DFT results

- Sc6Co2Ge [#71], (101)-oriented surface, spin-paired calculation: DFT-r2SCAN electron work function 3.8 eV
- ThHg2Sn [#139], (101)-oriented surface: DFT-r2SCAN electron work function 4.1 eV
- Ta3Al2Si4 [#5], (201)-oriented surface: DFT-r2SCAN electron work function 4.4 eV
- Zr5Al3N [#193], (21-32)-oriented surface: DFT-r2SCAN electron work function 3.5 eV
- In2BiSe [I41/amd], (001) surface: r2SCAN+rVV10 electron work function 4.3 eV
- Ru3PdGa4 [#47], (112)-oriented surface: DFT-r2SCAN electron work function 4.8 eV
- Zr4Ir [I4/m], (231) surface: r2SCAN+rVV10 electron work function 3.7 eV
- LaPt2GaSi [#129], (103)-oriented surface: DFT-r2SCAN electron work function 3.9 eV
- YFe2Ge2 [#139], (105)-oriented surface: DFT-r2SCAN electron work function 3.8 eV
- AcFe2H6 [#191], (10-10)-oriented surface: DFT-r2SCAN electron work function 3.3 eV
- Co21In2B6 [#225], (110)-oriented surface: DFT-r2SCAN electron work function 4.4 eV
- AcNiGa3 [I4mm], (110) surface, no spin: DFT-r2SCAN electron work function 3.6 eV